{"compound": "gold silver indium antimonide Au5Ag2In6Sb2", "space_group": "P1, #1", "system": "germanium on the indium site (GeIn) (site 4 of 6), substitution level 1/12", "method": "HSE", "density of states within about 0.4 eV of the Fermi level [states/eV per atom]": 0.281}
{"compound": "alpha-Sb2Te3", "system": "manganese on the antimony site (MnSb), substitution level 1/14", "method": "HSE", "remark": "doubtful: it includes the strain energy of another functional's geometry", "substitution energy [eV]": -0.93}
{"compound": "rock-salt MgSe", "space_group": "Fm-3m, #225", "system": "molybdenum on the magnesium site (MoMg), substitution level 1/27", "method": "r2SCAN+rVV10", "remark": "doubtful: the moment doesn't fit the electron count, so bands are partly filled on this k-mesh", "net spin moment of the cell [μB]": 3.5, "largest spin moment on one atom [μB]": 2.839}
{"compound": "UNi2P2", "space_group": "I4/mmm", "method": "HSE", "calculated band gap [eV]": 0.00}
{"compound": "intermetallic TaAu4(110) surface", "space_group": "I4/mmm, #139", "system": "film thickness 6.2 Å", "method": "HSE", "density of states within about 0.2 eV of the Fermi level [states/eV per atom]": 0.391}
{"compound": "intermetallic MnCoPtZn", "space_group": "F-43m, #216", "system": "gallium on the cobalt site (GaCo), substitution level 1/8", "method": "PET-OMat-S (machine-learned potential)", "substitution energy [eV]": -0.11}
{"compound": "BaWN3", "space_group": "P1", "system": "neutral N vacancy (site 4 of 6), 30-atom cell, from the pure elements", "method": "r²SCAN", "defect formation energy [eV]": 2.72}
{"compound": "intermetallic La2Zn7Ag", "space_group": "Amm2, #38", "method": "GGA-PBEsol", "energy of formation [eV per atom]": -0.28}